hybrid DFT (HSE06) run on 4H-SiC (P63mc), Nb on Si's site, 4H polytype, charge -1, spin 1, on the quasi-cubic site of Si, about C3v symmetry, nucleus: C with 3 Si at 1.85 Å and 1 Nb at 2.23 Å, 2.23 Å from the atom with the most spin finished: isotropic ¹³C hyperfine coupling a = -12.9 MHz, axial ¹³C hyperfine coupling b (A∥ = a + 2b) = -0.09 MHz, net spin on the atom (in its Voronoi cell) = 0.046 electrons, net s spin on the atom (in its PAW sphere) = -0.004 electrons, net p spin on the atom (in its PAW sphere) = -0.011 electrons
DD-PBE0 on HSE06 geometries run on C (carbon) (Fd-3m), substitutional vanadium atom, charge -1, spin 1, about Td symmetry, nucleus: C with 4 C at 1.52 to 1.54 Å, 5.06 Å from the atom with the most spin, mean of 12 alike finished: isotropic ¹³C hyperfine coupling a = 0.74 MHz, axial ¹³C hyperfine coupling b (A∥ = a + 2b) = 0.11 MHz, net spin on the atom (in its Voronoi cell) = 0.001 electrons